First-principles data

In-doped stepped Ru(10-15) (one substitutional dopant in the top plane); rev-vdW-DF2 (remark: this method missed its lab check on pure metals); ΔE_sub (In from InH3(g) − 3/2 H2(g), Ru to Ru(s)): -3.93 eV; ΔE_seg (this site minus the equivalent site at 3.9 Å depth): -2.78 eV
CH2NH2_ads → CH2_ads + NH2_ads on Mo2N(001) (β phase, Mo/N surface termination); optB88-vdW//rev-vdW-DF2 (remark: not checked against measurements; the program warned about an electronic state); reaction energy with each species adsorbed separately: -0.49 eV
SiO2 layer on Si(111), Si dangling bond (backed by three Si, a centre of the Pb family) near the interface, 0.8 Å deep in the Si from interface 2, E_F = E_v(Si), H2-molecule reservoir; DFT (r2SCAN) (remark: one site in one model; not checked against measurements); E_f from the H-passivated site, q = +1: 1.31 eV; E_f from the H-passivated site, q = 0: 1.15 eV; E_f from the H-passivated site, q = -1: 1.85 eV
Ti substituting for Sc at the Σ11 (113)[1-10] symmetric tilt grain boundary in L12 Al3Sc, most stable site, one solute atom per 1.11 nm²; DFT (r2SCAN); distance between the titanium solute and its closest aluminum neighbor: 2.72 angstrom; distance between the titanium solute and its closest scandium neighbor: 2.94 angstrom; Ti solute charge from Bader analysis: 0.78 e; Voronoi volume of the Ti solute: 17.2 Å^3